Simulation summary

Task: estimate the WC result for KInS₂ [P3m1].
Answer: computed lowest direct bandgap 1.730 eV

Task: estimate the MACE-MPA-0 (machine-learned potential) result for AlNbO4 [F-43m].
Answer: bulk elastic modulus 81 GPa

Task: estimate the r²SCAN result for LiCa₂AgCl₆ [R3] (remark: doubtful).
Answer: hole conductivity effective mass (directional harmonic mean) 3.995 m_e

Q: What does GGA-PBEsol give for Ag₈TeSe₃ [P1]?
A: The arithmetic mean of the Voigt and Reuss shear moduli is 14.58 GPa, the polycrystalline Young's modulus (Hill) is 40.83 GPa, the highest Γ-point phonon frequency of the simulation cell is 186.1 cm^-1, the energy relative to the composition-weighted average of Ag₂Te and Ag₂Se in their P212121 forms is 4.226 meV atom⁻¹, the Hill-averaged Poisson ratio is 0.400 and the polycrystalline longitudinal sound velocity is 3.202 km s⁻¹.

Task: estimate the r²SCAN+D3(BJ) result for Cd₃Ga₃Te₂SeI₃ [P31m].
Answer: CBM effective mass 0.15 m_e

Q: What does SG4 give for Ti3GaC [Pm-3m] (remark: without LO-TO splitting)?
A: The highest Γ-point phonon frequency is 723 cm^-1.

Task: estimate the rMS-RPBEl result for TaTi₃Si₄ [Pm].
Answer: mean density of states in a window of roughly ±0.2 eV centred on EF 0.480 states/eV per atom

Q: What does LAK give for CaAuAlSi₂ [I-4m2]?
A: The mean density of states in a window of roughly ±0.2 eV centred on EF is 0.185 states/eV per atom.